Calculated properties

aluminum nitride, vacancy–Li complex (VN–LiAl), charge 0, spin 1/2, about Cs symmetry, nucleus: N with 4 Al at 1.85 to 1.91 Å, 1.85 Å from the atom with the most spin, mean of 2 alike, the higher in isotropic coupling's size of 2 such by PBEsol on HSE06 geometries → isotropic hyperfine parameter A_iso of ¹⁴N 5.56 MHz, ¹⁴N dipolar HFCC A_dip (A∥ = A_iso + 2A_dip) 1.51 MHz, ¹⁴N nuclear quadrupole coupling constant 0.32 MHz, N↑ − N↓ in the atom's Voronoi cell 0.032 electrons